First-principles data

We ran r²SCAN on V2MoCo (P4/mmm) and found that its C11 is 350 GPa, its C12 is 153 GPa, its C13 is 147 GPa, its C33 is 370 GPa, its C44 is 92.7 GPa and its C66 is 118 GPa.
When YbMnSi (Pnma, No. 62) is calculated with r²SCAN, the C44 is 72.0 GPa, the C55 is 47.9 GPa and the C66 is 63.8 GPa.
When FeZr₂S₄ (Cm, No. 8) is calculated with r²SCAN, the C11 is 99.4 GPa, the C12 is 41.7 GPa, the C13 is 50.7 GPa, the C22 is 160 GPa, the C23 is 31.4 GPa and the C33 is 129 GPa.
When HfTi₄Ru (C2/m, No. 12) is calculated with r²SCAN, the C44 is 67.3 GPa, the C55 is 69.8 GPa, the C66 is 74.9 GPa, the C15 is 3.9 GPa, the C25 is -3.0 GPa and the C35 is -6.2 GPa.
When LaAuS2 (Pc) is calculated with r2SCAN+rVV10, the C44 is 5.5 GPa, the C55 is 16.7 GPa, the C66 is 5.5 GPa, the C15 is -3.8 GPa, the C25 is -4.7 GPa and the C35 is -4.6 GPa.
When SrRh₂Al₁₀ (Cmcm, No. 63) is calculated with r²SCAN, the C11 is 216 GPa, the C12 is 59.5 GPa, the C13 is 57.7 GPa, the C22 is 226 GPa, the C23 is 53.6 GPa and the C33 is 207 GPa.
We ran r2SCAN+rVV10 on La3SnTe2 (C2/c) and found that its C11 is 93.2 GPa, its C12 is 28.6 GPa, its C13 is 43.8 GPa, its C22 is 96.3 GPa, its C23 is 44.4 GPa and its C33 is 80.0 GPa.
We ran r²SCAN on Ta2VB2 (P4/mbm) and found that its C11 is 555 GPa, its C12 is 129 GPa, its C13 is 154 GPa, its C33 is 514 GPa, its C44 is 237 GPa and its C66 is 185 GPa.
We ran r²SCAN on V₆IrSi (Pm3̄, No. 200) and found that its C11 is 405 GPa, its C12 is 142 GPa and its C44 is 102 GPa.
When Y₄Al₄O₁₁ (P1, No. 1) is calculated with r²SCAN, the C44 is 158 GPa, the C55 is 138 GPa, the C66 is 95.5 GPa, the C14 is 2.0 GPa, the C15 is -3.5 GPa and the C16 is 9.1 GPa.
When zinc-blende GaBi is calculated with r2SCAN+rVV10, the C11 is 67.1 GPa, the C12 is 33.9 GPa and the C44 is 31.8 GPa.
When AgCo2F6 (P-1) is calculated with r2SCAN+U, the C44 is 29.0 GPa, the C55 is 32.1 GPa, the C66 is 19.1 GPa, the C14 is 1.0 GPa, the C15 is 4.9 GPa and the C16 is 3.3 GPa.